Calculated properties

r²SCAN+rVV10 gives the (001) surface of Cu3ZnAl2 (Imma) (18.8 Å film) a density of states within about 0.2 eV of the Fermi level of 0.207 states/eV per atom.

r2SCAN predicts that Ir₂RhAl₈(001) (Immm, no. 71) (5.7 Å thick) has a density of states within about 0.2 eV of the Fermi level of 0.334 states/eV per atom.

r2SCAN predicts that PdNi₃(110) (P4/mmm, no. 123) (7.3 Å thick) has a density of states within about 0.2 eV of the Fermi level of 1.280 states/eV per atom, a spin polarisation near the Fermi level of -78.11 % and a largest spin moment on one atom of 0.878 μB.

r²SCAN+rVV10 gives Ta₅Mo₄Ni (P4/mmm, no. 123) a density of states within about 0.2 eV of the Fermi level of 0.727 states/eV per atom.

PBEsol gives Cr₅Al(010) (Cmmm, no. 65) (12.1 Å thick) (remark: doubtful) a density of states within about 0.2 eV of the Fermi level of 0.739 states/eV per atom, a spin polarisation near the Fermi level of -3.38 % and a largest spin moment on one atom of 2.316 μB.

r2SCAN gives Ir₂PdNi(11-20) (R-3m, no. 166) (8.1 Å thick) a density of states within about 0.2 eV of the Fermi level of 1.386 states/eV per atom.

r2SCAN gives hexagonal Ti₃Sn(10-11) (3.4 Å thick) a density of states within about 0.2 eV of the Fermi level of 1.464 states/eV per atom.

PBEsol gives TaPd₂Cu(110) (P4/mmm, no. 123) (4.0 Å thick) a density of states within about 0.2 eV of the Fermi level of 0.957 states/eV per atom.

HSE12s gives MnCu₃Al₆(11-20) (P3m1, no. 156) (6.1 Å thick) (remark: doubtful) a density of states within about 0.2 eV of the Fermi level of 0.265 states/eV per atom and a spin polarisation near the Fermi level of -32.43 %.

HSE06 gives Co₂Cu₂Al(001) (I4/mmm, no. 139) (14.2 Å thick) (remark: doubtful: the cells may be in different spin or electronic states, so their differences needn't come from the stated change) a density of states within about 0.2 eV of the Fermi level of 0.246 states/eV per atom, a spin polarisation near the Fermi level of -1.68 % and a largest spin moment on one atom of 1.684 μB.

PBEsol predicts that Zn₂ZrGe₂(001) (Cmcm, no. 63) (7.6 Å thick) has a density of states within about 0.2 eV of the Fermi level of 0.436 states/eV per atom.

r²SCAN+rVV10 predicts that MgPt₂In (I4/mmm, no. 139) has a density of states within about 0.2 eV of the Fermi level of 0.231 states/eV per atom and a mean Fermi velocity of 10.63 10⁵ m/s.